With r2SCAN, we obtain for hcp-Ru STGB (10-13)[1-210] with Mo solute (one solute atom per 0.67 nm²) (remark: this method missed its lab check) an impurity segregation energy from substitutional solution in bulk ruthenium, energetically most favourable site (negative if bound) of -0.27 eV.